Simulation summary

crystal  symmetry  case  functional  result
KEuBr3  Cmcm  Eu-151 Moessbauer spectrometry  r²SCAN+rVV10  isomer shift at Eu nuclei (EuF3 standard) -13.6 mm/s; quadrupolar coupling constant at the Eu nucleus 3.74 mm/s; EFG tensor eigenvalue V_zz for Eu 2.97 ×10²¹ V/m²; EFG asymmetry (Eu) 0.66
K2EuSi4O10F  P21/m  Eu-151 Moessbauer spectrometry  r2SCAN meta-GGA  isomer shift at Eu nuclei (EuF3 standard) 2.1 mm/s
SmEuCuS3  Pnma  Eu-151 Moessbauer spectrometry  r2SCAN meta-GGA  isomer shift at Eu nuclei (EuF3 standard) -12.4 mm/s; quadrupolar coupling constant at the Eu nucleus -4.39 mm/s; EFG tensor eigenvalue V_zz for Eu -3.49 ×10²¹ V/m²; EFG asymmetry (Eu) 0.34
cubic Laves phase EuPt2  -  Eu-151 Moessbauer spectrometry  r2SCAN meta-GGA  isomer shift at Eu nuclei (EuF3 standard) -6.4 mm/s; quadrupolar coupling constant at the Eu nucleus 0.00 mm/s
EuHg  Pm-3m  Eu-151 Moessbauer spectrometry  r2SCAN meta-GGA  isomer shift at Eu nuclei (EuF3 standard) -7.5 mm/s; quadrupolar coupling constant at the Eu nucleus -1.56 mm/s; EFG tensor eigenvalue V_zz for Eu -1.24 ×10²¹ V/m²; EFG asymmetry (Eu) 0.00
EuAg3P2S8  C2/c  Eu-151 Moessbauer spectrometry  r2SCAN meta-GGA  isomer shift at Eu nuclei (EuF3 standard) -6.2 mm/s
BaEuI2F2  P4mm  Eu-151 Moessbauer spectrometry  r²SCAN+rVV10  isomer shift at Eu nuclei (EuF3 standard) -14.9 mm/s; quadrupolar coupling constant at the Eu nucleus 14.02 mm/s; EFG tensor eigenvalue V_zz for Eu 11.2 ×10²¹ V/m²; EFG asymmetry (Eu) 0.00
Eu3Cu8Sn4  P63mc  Eu-151 Moessbauer spectrometry  r2SCAN meta-GGA  isomer shift at Eu nuclei (EuF3 standard) -8.5 mm/s; quadrupolar coupling constant at the Eu nucleus 7.30 mm/s; EFG tensor eigenvalue V_zz for Eu 5.81 ×10²¹ V/m²; EFG asymmetry (Eu) 0.98
Fr2EuCl4  I4/mmm  Eu-151 Moessbauer spectrometry  r²SCAN+rVV10  isomer shift at Eu nuclei (EuF3 standard) -13.0 mm/s; quadrupolar coupling constant at the Eu nucleus -1.90 mm/s; EFG tensor eigenvalue V_zz for Eu -1.51 ×10²¹ V/m²; EFG asymmetry (Eu) 0.00
EuGe3  P63/mmc  Eu-151 Moessbauer spectrometry  r2SCAN meta-GGA  isomer shift at Eu nuclei (EuF3 standard) -10.2 mm/s; quadrupolar coupling constant at the Eu nucleus 5.50 mm/s; EFG tensor eigenvalue V_zz for Eu 4.38 ×10²¹ V/m²; EFG asymmetry (Eu) 0.07
C12H9EuN2O8  Cc  151Eu Mössbauer spectrum  r²SCAN+rVV10  isomer shift at Eu nuclei (EuF3 standard) 0.8 mm/s
double perovskite Ba2EuSbO6  -  Eu-151 Moessbauer spectrometry  r2SCAN meta-GGA  isomer shift at Eu nuclei (EuF3 standard) 2.6 mm/s